Simulation summary

MACE-MPA-0 (machine-learned potential) run on Al1 Pt5 (P4/mmm) finished: ΔE_f = -0.4 eV/atom
vdW-DF-C09 run on Ni6TiGe4 (P-6m2) (remark: doubtful: it includes the strain energy of another functional's geometry) finished: ΔE_f = -0.3 eV/atom
DFT (PBEsol) run on Al1 Lu1 O8 Ta2 (P2) finished: ΔE_f = -3.1 eV/atom
DFT (PBEsol) run on La4 Ni3 Sb8 (P-4m2) finished: ΔE_f = -0.8 eV/atom
DFT (PBEsol) run on barium hexafluoroplumbate (R-3) finished: ΔE_f = -2.7 eV/atom
DFT (r2SCAN) run on Cu10Al3ZnGa2 (Amm2) (remark: doubtful: it includes the strain energy of another functional's geometry) finished: ΔE_f = -0.2 eV/atom
hybrid DFT (HSE06) run on Ga6Al2As7Sb (Cm) finished: ΔE_f = -0.5 eV/atom
DFT (PBEsol) run on Al5 Cu1 Ni2 Ti2 (P4/mbm) finished: ΔE_f = -0.4 eV/atom
DFT (PBEsol) run on C14 Mg2Lu (P63/mmc) finished: ΔE_f = 0.0 eV/atom
PET-MAD-S 1.6 (machine-learned potential) run on B2 Ga1 P2 Sb1 (P3m1) finished: ΔE_f = 0.0 eV/atom
DFT (r2SCAN) run on Co1 Fe4 (P-3m1) finished: ΔE_f = 0.6 eV/atom
PET-MAD-S 1.6 (machine-learned potential) run on Se6 Sn2 V1 (R-3) (remark: doubtful: it includes the strain energy of another functional's geometry) finished: ΔE_f = -0.5 eV/atom
rVV10 run on Ni1 Se6 V2 (C2/m), 2D sheet, 1 ML finished: ΔE_f = -0.4 eV/atom
DFT (r2SCAN) run on Cr1 Mn3 Ta2 (R-3m) (remark: doubtful) finished: ΔE_f = -0.1 eV/atom
DFT (r2SCAN) run on Al1 Cu1 Sc2 (P4/mmm) finished: ΔE_f = -0.4 eV/atom
PET-MAD-S 1.6 (machine-learned potential) run on Cs2 H6 Pd1 (Fm-3m) finished: ΔE_f = -0.2 eV/atom